A two-dimensional structure of ordered MoSSe0.5Te0.5 (+2.4% biaxial strain in its plane) was studied in DFT (LDA) (remark: doubtful), where its ionization potential (IP) equals 5.91 eV.
A sheet of CrOCl was studied in DFT (PBEsol), where its ionization potential (IP) equals 5.55 eV.
Within DFT (PBEsol), a sheet of BiSbTe3 (+4% uniaxial strain along a shortest lattice vector) is found to have an ionization potential (IP) of 5.17 eV.
A two-dimensional structure of USbAsO6 was studied in r2SCAN+D3(BJ)+SOC (remark: doubtful), where its ionization potential (IP) equals 6.51 eV.